compound; space group; case; functional; remark; result
AgP3Se6; #5; -; r2SCAN+rVV10 and r2SCAN; -; "maximum TSM electromechanical coupling k² 21.9 %; maximum effective transverse piezoelectric stress constant of a clamped thin film 1.99 C/m²; energy-harvesting figure of merit FOM_max 6.7 GPa"
YAg2F5 (yttrium silver fluoride); #62; -; DFT-r2SCAN; without LO-TO splitting; ω_max(Γ) 444 cm-1
CaSb2F12; #2; electrons in the conduction band; HSE06+SOC; -; "thermopower at 900 K for a doping level of 1e+18 cm⁻³ -614 μV K⁻¹; thermopower at 900 K for a doping level of 1e+19 cm⁻³ -416 μV K⁻¹; thermopower at 900 K for a doping level of 1e+20 cm⁻³ -225 μV K⁻¹; thermopower at 900 K for a doping level of 1e+21 cm⁻³ -66 μV K⁻¹"
Zn2TiF8 (zinc titanium fluoride); #12; -; DFT-r2SCAN; -; "mean phonon frequency ⟨ω⟩ for Zn atoms 177 cm-1; mean phonon frequency ⟨ω⟩ for Ti atoms 365 cm-1; mean phonon frequency ⟨ω⟩ for F atoms 301 cm-1"